CuGa2Te4 (P-42m) by HSE06 => N(E) within ~0.4 eV of EF 0.377 states/eV per atom
Hf2B3 (Cmcm), Ga dopant on a B site (site 3 of 3), 1 in every 30 substituted by HSE06 (remark: doubtful: it includes the strain energy of another functional's geometry) => substitution energy E_sub 2.02 eV
Pt3S2Te2Se2, freestanding sheet by SCAN (remark: doubtful: it includes the strain energy of another functional's geometry) => ΔE_mix vs. isostructural 2D Pt3S2Se4 and 2D Pt3S2Te4 8.711 meV per atom
MgCa2BaSi2O8 (P-3), Sb dopant on a Si site, 1 in every 6 substituted by PBEsol => net μ_spin per cell 1 Bohr magnetons, largest on-site spin moment 0.241 Bohr magnetons
In3YN4 (Pm-3m), C dopant on a N site (next to 6 In), x_C = 25% by r2SCAN => N(E) within ~0.4 eV of EF 0.362 states/eV per atom
Ga3InAs4 (P3m1), Si dopant on an In site, 1 in every 4 substituted by r2SCAN => a-axis length 4.066 Å, cell length c 13.33 Å, ⟨dNN⟩ (dopant site, 4-fold coordination) 2.400 Å, volume change per atom -1.250 %
Pt2NbZr5 (P-4m2) by r2SCAN => density 9.945 g/cm³, mean nearest-neighbour (NN) spacing 2.753 Å, a-axis length 5.413 Å, cell length c 5.352 Å, average distance from Nb to its 14 nearest neighbors 3.128 Å, average distance from Zr to its 14 nearest neighbors 3.135 Å
Ga2AsSb (Pmn21), (100) facet, film thickness 10.4 Å by HISS => calculated Eg (direct) 1.424 eV [lab value: bulk GaAs0.5Sb0.5 (alloy, F-43m): band gap = 0.81 eV]
SrLiAs (Pnma) by MACE-MPA-0 (machine-learned potential) => E_f -1.03 eV per atom
Fe9PtPd2 (P-3m1), (0001) surface, 12.7 Å film by PBEsol => N(E) within ~0.2 eV of EF 1.147 states/eV per atom, spin polarization near the Fermi level -67.14 %, largest on-site spin moment 2.853 Bohr magnetons
Al7GeC4O4 (Cm), two solute atoms near each other by HSE06 (remark: doubtful: it includes the strain energy of another functional's geometry) => pair interaction energy (negative = attractive) -0.994 eV
cubic V2HfO7 (Pa-3), Zr dopant on a Hf site, 1 in every 4 substituted by HSE06 (remark: doubtful: it includes the strain energy of another functional's geometry) => substitution energy E_sub 0.17 eV